gas-phase oxygen atom transfer (OAT) reaction of RhCl(PF3)2 with N2O forming RhOCl(PF3)2 and N2 / ωB97X-D3(BJ) (remark: spin-contaminated) / entropy of activation at 298 K and 1 bar (singlet pathway, from separated reactants) -122.5 J/(mol K) / zero-point energy correction to the activation enthalpy from separated reactants (singlet pathway) -11.9 kJ/mol